formula	system	method	remark	result
amorphous Si40O40N18C10H14 cell representing SiOCN with 11 at.% H	one NH3 molecule, lowest-energy interstitial site of one cell, centre 2.25 Å from the nearest pristine host atom, shortest contact with the host H···O 2.10 Å, static configuration	r²SCAN+rVV10	the glass is a bond-switching model	net Bader charge on the molecule 0.02 e; max. bond length (molecule) 1.023 Å; maximum host-atom displacement 0.33 Å; strain energy E_strain of the host glass 0.06 eV
OSG (SiCOH) with a Si-CH2-Si to Si-O-Si ratio of 1:3 (Si32C16O48H32 cell)	one Cl2 molecule, lowest-energy interstitial site of one cell, centre 3.25 Å from the nearest pristine host atom, shortest contact with the host Cl···O 2.90 Å, static configuration	r²SCAN+rVV10	the glass is a bond-switching model; for the intact gas, which may also react with the glass	net Bader charge on the molecule -0.03 e; guest molecule bond length 2.002 Å; maximum host-atom displacement 0.08 Å; strain energy E_strain of the host glass 0.01 eV
low-k organosilicate glass (SiCOH) with a 1:3 CH3:Si ratio (Si30C10O55H30 supercell)	one CO molecule, saddle point at a single cell's diffusion bottleneck, whose center is 0.71 Å from the closest atom of the guest-free glass, closest contact d(C–H) = 2.41 Å	r²SCAN+rVV10	the glass is a bond-switching model; the gas only turns or shifts at the saddle; a lower path may be missing	net Bader charge on the molecule -0.01 e; guest molecule bond length 1.135 Å; maximum host-atom displacement 2.50 Å; strain energy E_strain of the host glass 0.50 eV
hydrogenated amorphous SiC with 42 atomic percent hydrogen (simulated as Si40C44H60)	one CO2 molecule, at one cell's bottleneck, in a ring of 9 Si and 9 C atoms, centred 1.19 Å from the nearest atom of the undisturbed glass, closest contact C to H 1.90 Å, at the transition state	r²SCAN+rVV10	the glass is a bond-switching model; for the intact gas, which may also react with the glass	net Bader charge on the molecule -0.09 e; max. bond length (molecule) 1.172 Å; maximum host-atom displacement 1.32 Å; strain energy E_strain of the host glass 1.08 eV
hydrogenated a-C containing 36 atom % H (C96H54 supercell)	one NO molecule, lowest-energy interstitial site of one cell, centre 2.57 Å from the nearest pristine host atom, shortest contact with the host O···H 2.45 Å, static configuration	r²SCAN+rVV10	the glass is a bond-switching model; the search can miss sites where the gas takes an electron or reacts	net Bader charge on the molecule -0.13 e; guest-to-free-molecule spin moment ratio 1; guest molecule bond length 1.177 Å; maximum host-atom displacement 0.02 Å; strain energy E_strain of the host glass 0.00 eV
amorphous-phase Ta2O5	one H2 molecule, TS geometry at one supercell's bottleneck, ringed by 5 Ta and 5 O atoms and centred 1.83 Å from the nearest atom of the empty host, with a closest H–O contact of 2.14 Å	r²SCAN+rVV10	a learned potential made the glass	net Bader charge on the molecule -0.01 e; guest molecule bond length 0.748 Å; maximum host-atom displacement 0.59 Å; strain energy E_strain of the host glass 0.17 eV
amorphous-phase Al2SiO5	one H2O molecule, lowest-energy interstitial site of one cell, centre 2.22 Å from the nearest pristine host atom, shortest contact with the host H···O 1.71 Å, static configuration	r²SCAN+rVV10	a learned potential made the glass; for the intact gas, which may also react with the glass	net Bader charge on the molecule -0.05 e; max. bond length (molecule) 1.003 Å; maximum host-atom displacement 0.25 Å; strain energy E_strain of the host glass 0.87 eV
B/P co-doped amorphous silica (3 B and 2 P per 14 Si, Si28B6P4O75 supercell)	one CO molecule, static, min.-energy site, 1 cell, d(center–nearest atom) = 2.84 Å in pristine glass, min. contact d(O···O) = 2.89 Å	r²SCAN+rVV10	the glass is a bond-switching model	net Bader charge on the molecule 0.00 e; guest molecule bond length 1.136 Å; maximum host-atom displacement 0.13 Å; strain energy E_strain of the host glass 0.02 eV
porous OSG (SiCOH) with CH3/Si = 2/3 (Si27C18O45H54 cell)	one N2 molecule, saddle point at a single cell's diffusion bottleneck, whose center is 2.56 Å from the closest atom of the guest-free glass, closest contact d(N–H) = 2.81 Å	r²SCAN+rVV10	the glass is a bond-switching model; a lower path may be missing; the top is approximate, as no saddle converged	net Bader charge on the molecule -0.01 e; guest molecule bond length 1.112 Å; maximum host-atom displacement 0.27 Å; strain energy E_strain of the host glass 0.02 eV
hydrogenated amorphous silicon carbonitride (SiCN:H) with 21% H (modelled as Si46N32C26H28)	one H2O molecule, at one cell's bottleneck, in a ring of 9 Si, 4 C and 5 N atoms, centred 1.42 Å from the nearest atom of the undisturbed glass, closest contact H to H 1.71 Å, at the transition state	r²SCAN+rVV10	the glass is a bond-switching model; for the intact gas, which may also react with the glass	net Bader charge on the molecule -0.02 e; max. bond length (molecule) 0.968 Å; maximum host-atom displacement 0.56 Å; strain energy E_strain of the host glass 0.59 eV
amorphous SiO2 network averaging 1/6 OH group per Si atom (model stoichiometry Si36O75H6)	one NH3 molecule, TS geometry at one supercell's bottleneck, ringed by 11 Si and 11 O atoms and centred 2.04 Å from the nearest atom of the empty host, with a closest H–O contact of 2.18 Å	r²SCAN+rVV10	the glass is a bond-switching model; one of the path's saddles is unconfirmed, so the barrier may be too low; a lower path may be missing	net Bader charge on the molecule 0.01 e; max. bond length (molecule) 1.022 Å; maximum host-atom displacement 2.38 Å; strain energy E_strain of the host glass 0.47 eV; residual E_strain (gas removed) 0.05 eV
hydrogenated amorphous silicon (a-Si:H) containing 10% hydrogen (H12Si108 supercell)	one HCl molecule, at one cell's bottleneck, in a ring of 11 Si atoms, centred 1.25 Å from the nearest atom of the undisturbed glass, closest contact H to H 1.99 Å, at the transition state	r²SCAN+rVV10	a learned potential made the glass; for the intact gas, which may also react with the glass	net Bader charge on the molecule -0.12 e; guest molecule bond length 1.311 Å; maximum host-atom displacement 1.11 Å; strain energy E_strain of the host glass 1.19 eV
amorphous SiO2 (densified)	one HF molecule, lowest-energy interstitial site of one cell, centre 2.6 Å from the nearest pristine host atom, shortest contact with the host H···O 1.85 Å, static configuration	r²SCAN+rVV10	the glass is a bond-switching model	net Bader charge on the molecule -0.03 e; guest molecule bond length 0.945 Å; maximum host-atom displacement 0.08 Å; strain energy E_strain of the host glass 0.05 eV
x = 1.75 composition of a-SiOₓ modeled by Si40O70	one H2O molecule, lowest-energy interstitial site of one cell, centre 2.5 Å from the nearest pristine host atom, shortest contact with the host H···O 1.88 Å, static configuration	r²SCAN+rVV10	the glass is a bond-switching model	net Bader charge on the molecule 0.00 e; max. bond length (molecule) 0.972 Å; maximum host-atom displacement 0.25 Å; strain energy E_strain of the host glass 0.09 eV
amorphous-phase Si4O5N2	one H2O molecule, lowest-energy interstitial site of one cell, centre 2.26 Å from the nearest pristine host atom, shortest contact with the host H···O 2.05 Å, static configuration	r²SCAN+rVV10	a learned potential made the glass; for the intact gas, which may also react with the glass	net Bader charge on the molecule 0.01 e; max. bond length (molecule) 0.978 Å; maximum host-atom displacement 0.27 Å; strain energy E_strain of the host glass 0.72 eV
Si36F8O68 model of FSG (SiOF) containing 7 atom % F	one NO molecule, TS geometry at one supercell's bottleneck, ringed by 8 Si and 8 O atoms and centred 2.41 Å from the nearest atom of the empty host, with a closest N–O contact of 2.66 Å	r²SCAN+rVV10	the glass is a bond-switching model; the search can miss sites where the gas takes an electron or reacts	net Bader charge on the molecule -0.04 e; guest-to-free-molecule spin moment ratio 0.99; guest molecule bond length 1.170 Å; maximum host-atom displacement 0.27 Å; strain energy E_strain of the host glass 0.13 eV